| crystal | symmetry | theory | result |
|---|---|---|---|
| ordered Mg₀.₅Zn₀.₅PtSn | P4̄m2 | DFT-PBEsol | ΔH_f -0.55 eV atom⁻¹ |
| LiCdSb | F-43m | r²SCAN+rVV10 | V/N 24.5 Å³/atom |
| Ga₂CdPt₂Pd | Cmmm | DFT-r2SCAN | ΔH_f -0.58 eV atom⁻¹ |
| MgRb₂SiS₄ | C2 | G0W0 from r²SCAN (with r²SCAN's spin-orbit coupling added) | calculated lowest direct G₀W₀ quasiparticle gap including SOC 5.39 eV; calculated G0W0+SOC direct–fundamental gap difference 0.00 eV |
| CrNbN | P4/nmm | r²SCAN+rVV10 | crystal density 7.84 g/cc; formation energy with respect to competing phases 63 meV/atom; cohesion energy 5.98 eV atom⁻¹; electronic DOS g(E_F) 0.39 per eV per atom |
| Cu₂TlSe₂ | I4/mmm | isotropic Eliashberg theory in r²SCAN | superconducting transition temperature from isotropic Eliashberg theory 0.0 K |
| NaOCN | Pnma | DFT-r2SCAN | V/N 13.7 Å³/atom |
| KClF4 | I4/mcm | DFT-HSE06 | ΔH_f -1.40 eV atom⁻¹ |